First-principles data

quartz (silicon dioxide) [P3₂21], C-for-Si substitution complexed with a Hf-for-Si substitution, charge +1, C1 symmetry, local vibrational mode: the highest of 2, mainly a stretch of O-C | RPBE at r2SCAN's lattice (remark: its lab check passed, but had no case like this) | harmonic wavenumber: 1539 cm-1
free pair of neutral sodium and barium atoms, lowest electronic state found, spin-unrestricted | scalar-relativistic r2SCAN | expectation value of S² (0.2 Å apart): 0.75 | expectation value of S² (0.25 Å apart): 0.75 | expectation value of S² (0.3 Å apart): 0.75 | expectation value of S² (0.35 Å apart): 0.75 | expectation value of S² (0.4 Å apart): 0.77 | expectation value of S² (0.45 Å apart): 3.76
AlH₂(CH₂CHCH₂)(ads) → AlH(CH₂CHCH₂)(ads) + H(ads) on NiAl(110) with mixed Al/Ni termination | harmonic transition-state theory on r2SCAN+rVV10//rev-vdW-DF2 (remark: the same calculation in rev-vdW-DF2 missed its lab check on barriers) | log10 of the forward rate constant in s⁻¹ (200 °C): 13.0 | log10 of the forward rate constant in s⁻¹ (300 °C): 13.1 | log10 of the forward rate constant in s⁻¹ (400 °C): 13.1 | log10 of the backward rate constant in s⁻¹ (300 °C, per site at unit coverages): 10.1 | log10 of the reaction probability per collision from the gas (300 °C): 0.0
gas-phase dissociative ionization e⁻ + Zn(NHMe)2 → Zn(NHMe) + NHMe⁺ (rearranged) + 2 e⁻ | ωB97M-V//ωB97X-D3(BJ) (remark: not checked against measurements) | thermochemical threshold energy at 0 K: 9.21 eV
Cu [Fm-3m], In on Cu's site, 108-site supercell | r2SCAN | Bader charge of In: 0.43 e | shortest In-Cu distance: 2.61 Å | displacement of In off the lattice site: 0.00 Å | coordination number of In: 12 | relaxation volume: 9.8 Å³ | isotropic value of the elastic dipole tensor: 10.0 eV
wz-AlN containing Mg and Zr at overall cation-site fractions of 25% and 25%, with the dopants arranged in unbroken columns along [0001], stress-free, Al24Mg12Zr12N48 cell, single domain | r2SCAN+rVV10 (remark: not checked against measurements) | piezoelectric constant e33: 2.81 C/m² | piezoelectric constant e31: -0.81 C/m² | piezoelectric constant e15: -0.23 C/m² | piezoelectric constant e31,f of a clamped film: -2.42 C/m²
amorphous InGaZnO₄ cooled from the melt at 3 K/ps, O atom (neighbours Ga at 1.84 Å (which has 4 O), Zn at 1.94 Å (4 O), In at 2.14 Å (6 O); 3.08 Å from the defect) at an O vacancy (charge +2; the missing O was bonded to 1 Ga and 2 Zn; nearest metals Ga at 2.0 Å, Zn at 2.1 Å, Zn at 2.7 Å, Ga at 3.1 Å and Ga at 3.1 Å), 1 eV broadening, energy scale calibrated to ZnO's measured peak | r2SCAN with a full core hole (remark: not checked against measurements; a learned potential made the glass; the structure isn't a minimum in HSE06; includes a lasting rearrangement of the glass) | peak cross-section of the O K-edge absorption (1st of 3 peaks): 1.07 Mb | peak cross-section of the O K-edge absorption (2nd of 3 peaks): 0.49 Mb | peak cross-section of the O K-edge absorption (3rd of 3 peaks): 0.34 Mb
Pca2₁ Hf₀.₅Zr₀.₅O₂ with 6.25% Y on cation sites, compensated by vacancies on 1.56% of O sites, (001) film at +1% biaxial strain, one quasi-random Hf15Zr15Y2O63 cell, uniform polarization reversal with oxygen crossing the cation planes, through Pbcm | r2SCAN+rVV10 (remark: not checked against measurements) | switching barrier: 150.9 meV per formula unit | energy of the reversed state relative to the start, with the dopants left in place: 4.0 meV per formula unit | spontaneous polarization (half the charge switched along c): 67.6 μC/cm²
amorphous GaZnO_x (Ga/Zn = 2/1), Ga atom (neighbours O at 1.85, 1.87 and 1.92 Å; H at 1.58 Å; nearest metal Zn at 2.81 Å; 1.58 Å from the defect) at an O vacancy holding one H (charge +1; as H on metal; the missing O was bonded to 2 Ga and 1 Zn; nearest metals Ga at 1.8 Å, Zn at 2.2 Å, Ga at 2.8 Å, Ga at 3.1 Å and Ga at 3.3 Å) | r2SCAN (remark: not checked against measurements; a learned potential made the glass; without the cell's charged background, about 0.2 eV higher per unit of positive charge; with the core hole its sign may differ) | initial-state Ga 1s binding-energy shift (relative to its element's mean in the defect-free film): 0.06 eV | initial-state Ga 1s binding-energy shift (relative to the same atom without the defect): -0.07 eV
the gas-phase dissociative ionization e⁻ + Si(NH2)(NMe2)3 → Si(NMe2)3 + NH2⁺ + 2 e⁻ | B2GP-PLYP-D3(BJ)//ωB97X-D3(BJ) (remark: not checked against measurements) | thermochemical threshold energy at 0 K: 15.76 eV
cubic aluminium arsenide | PBEsol | distance from Al to As (the 4 nearest As): 2.46 Å | stretching force constant between Al and As (the 4 nearest As): 5.8 eV/Å²
gaseous Bi(OMe), name: methoxobismuth | B2GP-PLYP-D3(BJ)//ωB97X-D3(BJ) (remark: the singlet is spin-contaminated, so the true gap is probably about twice this) | electronic energy of the singlet relative to the triplet: 0.29 eV
regular Si-O bond near the interface of HfO2/SiO2 on Si0.75Ge0.25(001) strained to Si, 0.5 Å into the amorphous SiO2 from interface 1, the upper (001) face of Si0.75Ge0.25 against SiO2, total charge 0, reaction: Si-O + NH3 → Si-NH2 + H-O | r2SCAN+rVV10 (remark: one path at one site in one model; not checked against measurements) | energy of the initial state relative to the neutral site alone and NH3 in the gas: -2.13 eV | energy of the transition state relative to the neutral site alone and NH3 in the gas: 0.98 eV
bare (0001) face of ruthenium, tetrakis(dimethylamido)hafnium adsorbed on a full inhibitor layer of butanoic acid (bound by nPrCOOH → C4H7O2* + ½ H2; 6.3 per nm²), less one molecule per cell,, 1.57 nm² cell, gas at 10 Pa | transition-state theory on optB88-vdW//r2SCAN+rVV10 (remark: not checked against measurements; with estimated vibrations) | log10 of the equilibrium fractional coverage by the intact molecule, ignoring reactions (250 °C): -8.7
clean TiN(100), H2 adsorbed on a full inhibitor layer of aniline (bound by aniline → C6H6N* + ½ H2; 4.5 per nm²), 1.78 nm² cell | transition-state theory on r2SCAN+rVV10 (remark: this method missed its lab check on layers' densities and losses) | log10 of the rate constant of molecular desorption in s⁻¹ (150 °C): 12.8
CHC(O)O* dissociation into CO₂* and CH* on Ir(111) | harmonic transition-state theory on r2SCAN+rVV10//rev-vdW-DF2 (remark: the same calculation in rev-vdW-DF2 missed its lab check on barriers) | log10 of the forward rate constant in s⁻¹ (200 °C): 7.8 | log10 of the forward rate constant in s⁻¹ (300 °C): 8.8 | log10 of the forward rate constant in s⁻¹ (400 °C): 9.6 | log10 of the backward rate constant in s⁻¹ (300 °C, per site at unit coverages): 0.0
β-Si3N4(0001) with 6.0 OH and 6.0 NH per nm², tetrakis(ethylmethylamido)hafnium adsorbed, 1.50 nm² cell | rev-vdW-DF2//r2SCAN+rVV10 (remark: not checked against measurements; the slab has a lower form) | molecular adsorption energy (negative if bound): -1.01 eV
otherwise clean Si(001)-2×1 at ε∥ = −3.0%, reaction BH2* → BH* + H* (decomposition of an adsorbed fragment; the group's H moves to a surface Si atom that is three or more bonds from its site, and its B atom bonds to a surface Si atom that is two bonds from its site) at the two atoms of one dimer (Si-BH2 and Si-H), 2.22 nm² cell | r2SCAN+rVV10 (remark: the surface rearranged as it relaxed) | zero-point correction to the activation barrier: -0.12 eV
pair of neutral He atoms in vacuum, lowest electronic state found, relative to the separate atoms | scalar-relativistic ωB97M-V (remark: the same calculation in r2SCAN missed its lab check on noble gases' repulsion below 80 eV) | interaction energy (2 Å apart): 0.051 eV | interaction energy (2.2 Å apart): 0.019 eV
[Ce(OH)₂(H₂O)₅]+ in aqueous media, distorted capped trigonal prismatic, doublet | ωB97M-V/SMD//B3LYP-D4 with no outer waters | intrinsic atomic orbital charge on Ce: 1.39 e | mean intrinsic atomic orbital charge per water ligand: 0.14 e | mean intrinsic atomic orbital charge per hydroxide ligand: -0.54 e | intrinsic atomic orbital charge on the most positive H: 0.427 e | spin population on Ce: 1.01
amorphous In-Ga oxide (In:Ga = 1:2) | r2SCAN (remark: a learned potential made the glass) | share of In atoms with coordination number 4: 3 % | share of In atoms with coordination number 5: 47 % | share of In atoms with coordination number 6: 48 % | share of In atoms with coordination number 7: 2 %
polar orthorhombic HfO₂ (space group Pca2_1) with 6.25% of the cations replaced by La and 6.25% by Nb, (001) film at -2% biaxial strain, one quasi-random Hf28La2Nb2O64 cell | LDA (remark: not checked against measurements) | mean static permittivity (at fixed strain): 22.2 | static permittivity normal to the film (at fixed strain): 23.1 | mean optical permittivity: 5.31 | static permittivity along the long axis a (at fixed strain): 19.5 | static permittivity along b (at fixed strain): 24.1 | static permittivity along the polar axis c (at fixed strain): 23.1
interstitial H atom in the vicinity of the a-HfO₂/a-In₃GaZn₂O₈ interface, 0.1 Å into the amorphous HfO2 from interface 2, bonded to 1 O at charge +1, bonded to 1 Hf + 1 In at charge -1 | r2SCAN (remark: one site in one model; shallow levels aren't counted) | stable charge across the gap of amorphous In3GaZn2O8: 1 e
(La, F) co-doped rutile TiO₂ with 2 La replacing Ti and 2 F replacing O in 8 formula units, lowest arrangement found, stress-free, space group P1, the ideal rutile cell's axes a ≤ b, single domain at 0 K and fixed strain | PBEsol (remark: the same calculation in r2SCAN+rVV10 missed its lab check; the rutile cell is partly reconstructed; undoped rutile TiO2 comes out much too soft) | mean static permittivity: 34.6 | static permittivity along a: 29.2 | static permittivity along b: 28.3 | static permittivity along c: 46.3
bare Ag(111), recoil ejection of Ag from the surface, kick along the outward normal to the Ag atom, which has 9 Ag-Ag bonds to the surface and is outermost, 0.86 nm² cell at 0 K, one trajectory after a recoil of 3.86 eV | r2SCAN molecular dynamics | force pulling the Ag back (at 190.77 fs): 0.70 eV/Å | force pulling the Ag back (at 244.77 fs): 0.30 eV/Å
the gas-phase dissociative electron attachment e⁻ + AlF2Cl → AlFCl + F⁻ | PBE0-D3(BJ)//ωB97X-D3(BJ) (remark: not checked against measurements) | thermochemical threshold energy at 0 K: 3.12 eV
Ru interstitial in a-Al₂SiO₅, charge 0, mean over cells | r2SCAN+rVV10 on r2SCAN geometries (remark: not checked against measurements; a learned potential made the glass; an electronic state is unsure) | barrier to migrate 10 Å from its lowest site: 2.92 eV
a regular Al-O bond near the interface of amorphous ZrO2 on amorphous Al2O3, 1.0 Å into the amorphous Al2O3 from interface 1, total charge 0, reaction: among the atoms of Al-O + HF, a step that breaks Zr-F, Zr-F, O-Al, O-H and Al-O and forms O-H, Al-F and Al-F | HISS (remark: one path at one site in one model; an end point may not be fully relaxed; not checked against measurements) | energy of the initial state relative to the neutral site alone and HF in the gas: -0.21 eV | energy of the final state relative to the neutral site alone and HF in the gas: -0.48 eV
interstitial Ag solute atom in amorphous Si:H with c_H = 10 at.%, mean over cells' lowest sites | HSE06 on r2SCAN geometries (remark: not checked against measurements; a learned potential made the glass) | transition level above valence band (+1/-1): 0.84 eV
non-crystalline In–Ga–Zn oxide with [In]:[Ga]:[Zn] = 5:1:3, Zn atom (bonded to 4 O at 1.94 to 2.10 Å), defect-free, quenched sample 2 | r2SCAN (remark: such values missed their lab check; a learned potential made the glass) | quadrupole coupling C_Q of ⁶⁷Zn: 14.4 MHz | field-gradient asymmetry η: 0.77
free pair of neutral cadmium and barium atoms, lowest electronic state found, relative to the separate atoms | scalar-relativistic MP2 (remark: not checked against measurements) | interaction energy (1.1 Å apart): 191.6 eV | interaction energy (1.2 Å apart): 126.0 eV | interaction energy (1.3 Å apart): 84.78 eV | interaction energy (1.4 Å apart): 58.20 eV | interaction energy (1.5 Å apart): 40.59 eV | interaction energy (1.6 Å apart): 28.71 eV
alpha-Al2O3 [R-3c], interstitial H, net spin 1 μB at charge 0 and 0 μB at charge -1 | HISS (remark: one charge is never the lowest (negative U); this method missed its lab check) | transition level above valence band (0/-1): 5.57 eV | transition level below conduction band (0/-1): 3.88 eV